First-principles data

Task: estimate the r2SCAN result for Pd substituting for Ga in GaAs (remark: this charge state isn't settled).
Answer: Bader charge on Pd for defect charge state q = -1 -0.19 e

Task: estimate the r2SCAN result for interstitial Pd in monoclinic HfO2 in P21/c.
Answer: Bader charge on Pd for defect charge state q = +2 0.77 e, Bader charge on Pd for defect charge state q = +1 0.45 e, Bader charge on Pd for defect charge state q = 0 0.04 e and Bader charge on Pd for defect charge state q = -2 -0.68 e

Task: estimate the r²SCAN+rVV10 result for a top Pd atom (originally bonded to 4 Cl) carrying 1 TMEDA (TMEDA = tetramethylethylenediamine) on α-PdCl$_2$(110) (in-plane supercell area: 1.55 nm2).
Answer: Bader charge q of the palladium atom 0.73 e, total Bader charge on the ligands 0.52 e, displacement of the Pd atom away from the surface 1.52 Å, smallest bond length linking the palladium atom to the surface 2.34 Å and CN of Pd to the surface (remaining bonds, excluding ligands) 2